Calculated properties

Calculations on Ta4OsFe3 (P4/mmm) with DFT-PBEsol yield a density of states within about 0.2 eV of the Fermi energy of 0.667 states/eV per atom, a DOS spin polarization near EF of 57.36 %, a shear modulus (VRH average) of 82.92 GPa, a polycrystalline Young's modulus (Hill) of 224.2 GPa, an elastic stiffness c11 of 361.3 GPa and an elastic stiffness c12 of 189.0 GPa.
Calculations on NaSc2BiO6 (R3) with SevenNet-0 (machine-learned potential) yield a ΔEf of -2.34 eV atom⁻¹.
With r2SCAN+rVV10, we obtain for HfZr2SnTe8 (P2/m) a density of states within about 0.4 eV of the Fermi energy of 0.276 states/eV per atom.
Calculations on Mn2B (I4/mcm) with r2SCAN+rVV10 yield a density of states within about 0.2 eV of the Fermi energy of 0.797 states/eV per atom.
Calculations on Ta4AlW5 (P4/mmm) with DFT (r2SCAN) yield a V/N of 16.5 A^3/atom.
Calculations on CsMoBr6 (R-3m) with DFT-PBEsol yield a maximum local spin moment of 0.872 μ_B.
With DFT-PBEsol, we obtain for Cu3GeO4 (I-42m) a density of states within about 0.2 eV of the Fermi energy of 0.668 states/eV per atom, a DOS spin polarization near EF of -65.36 % and a maximum local spin moment of 0.271 μ_B.
With PET-OMAD-S (machine-learned potential), we obtain for Ca2ZnTe3 (Immm) (remark: without LO-TO splitting) a maximum zone-center phonon frequency (no LO-TO splitting) of 191 cm-1.
Calculations on KU2Te6 (Immm) with hybrid DFT (HSE06) yield a magnetic moment per atom of 0.40 Bohr magnetons per atom.
Calculations on PtIn2SnO6 (R3) with hybrid DFT (HSE06) yield a V/N of 12.7 A^3/atom.
With TM, we obtain for Ca2Ge3O8 (C2/m) (remark: doubtful: it includes the strain energy of another functional's geometry) a ΔEf of -2.30 eV atom⁻¹.
With DFT (r2SCAN), we obtain for CaLaAuCd (F-43m) a V/N of 26.9 A^3/atom.
With TM, we obtain for TiSHCl (R3m) (biaxially strained by -0.8% in the (0001) plane) a directionally averaged hole effective mass (harmonic mean) of 1.021 mₑ.
Calculations on CrCo4Al3 (P4/mmm) with DFT (r2SCAN) yield a calculated density of 6.717 g/cc, an average nearest-neighbour interatomic distance of 2.449 Å, a length of lattice vector a of 2.824 Å, a c lattice constant of 11.43 Å and an average Cr-site bond length (8 nearest neighbors) of 2.440 Å.
With MACE-MPA-0 (machine-learned potential), we obtain for SnGeS4 (P-42c) (on the lattice of SnGeSe4) an elastic stiffness c44 of 9.61 GPa, a Voigt-Reuss-Hill Poisson ratio ν_VRH of 0.191, a vL (polycrystal) of 2.696 km/s, a transverse acoustic velocity vT in polycrystalline form of 1.667 km/s and a Debye temperature from elastic constants of 175.0 K.
Calculations on TiPt3Ag2 (Cmmm) with r2SCAN+SOC yield a V/N of 15.7 A^3/atom.
Calculations on Cu3PO4 (P-43m) with DFT-PBEsol yield a ΔEf of -1.10 eV atom⁻¹.
With AM05, we obtain for MnFe3N4 (P-43m) a V/N of 9.2 A^3/atom.
Calculations on Ta2Ru4CoNi (P4/mmm) with DFT (r2SCAN) yield a V/N of 13.7 A^3/atom.
With DFT-PBEsol, we obtain for IrB2 (Pmmn) a Debye temperature from elastic constants of 453.0 K.
With DFT-PBEsol, we obtain for Ta2Ag9Ni (P4/mmm) a density of states within about 0.4 eV of the Fermi energy of 1.061 states/eV per atom and a DOS spin polarization near EF of 1.19 %.
Calculations on Pb2LiCuS2F2 (P-4m2) (-2.4% biaxial strain in the (001) plane) with DFT-PBEsol yield a directionally averaged hole effective mass (harmonic mean) of 0.946 mₑ, an energy difference ΔE with respect to the unstrained lattice of 6.725 meV/atom and a mean in-plane stress (negative in compression) of -2.580 GPa.
With DFT-PBEsol, we obtain for Sr2Ag3GaSn4 (P-4m2) (remark: doubtful) a density of states within about 0.2 eV of the Fermi energy of 0.393 states/eV per atom.
With DFT (r2SCAN), we obtain for LiUFe4P4 (Cmmm) a ΔEf of -0.58 eV atom⁻¹.